First-principles data

MgO2 [Pnnm]
functional: r2SCAN+rVV10
net spin moment: 0.00 μB per atom

YCu4P2 [R-3m]
functional: DFT-r2SCAN
net spin moment: 0.00 μB per atom

SrCaNCl [P2_1/m]
functional: r2SCAN+rVV10
net spin moment: 0.00 μB per atom

Li29Zn2O(CN2)15(NH2) [Cm]
functional: DFT-r2SCAN
net spin moment: 0.00 μB per atom

LaPt [Pnma]
functional: DFT-r2SCAN
net spin moment: 0.00 μB per atom

MnNb17O18 [Pmmm]
functional: DFT-r2SCAN
net spin moment: 0.00 μB per atom

VP2O7 [P-1]
functional: r2SCAN+U
remark: the magnetic order is undecided
net spin moment: 0.00 μB per atom

Mo6NiZn3N2 [R32]
functional: DFT-r2SCAN
net spin moment: 0.00 μB per atom